| formula | symmetry | functional | width of hyperbolic range [eV] | mean interband ε2 from 800 to 2500 nm |
|---|---|---|---|---|
| Ag5YZn2 | Immm | r2SCAN meta-GGA | 0.00 | 45 |
| Ag3Ga2La4 | P-3m1 | r2SCAN meta-GGA | 0.00 | 41 |
| GaIr2Mg3Y3 | P-62m | r2SCAN meta-GGA | 0.00 | 38 |
| CaIn5Mg | P4/mmm | r2SCAN meta-GGA | 0.00 | 63 |
| Sc3PSe2 | Immm | r2SCAN meta-GGA | 0.00 | 9.0 |
| MgPt2Zn5 | Immm | r2SCAN meta-GGA | 0.00 | 42 |
| Ag3Zn5 | Cmmm | r2SCAN meta-GGA | 0.00 | 16 |
| V3Mo3Ru | P21/m | r2SCAN meta-GGA | 0.00 | 51 |
| Co2PdZr8 | C2/m | r2SCAN meta-GGA | 0.00 | 47 |
| Ca2Cu3P4Pd | P-4m2 | r2SCAN meta-GGA | 0.00 | 29 |
| CuGaZn6 | P4/mmm | r2SCAN meta-GGA | 0.00 | 62 |
| AlCa3Pd3 | Cmcm | r2SCAN meta-GGA | 0.00 | 39 |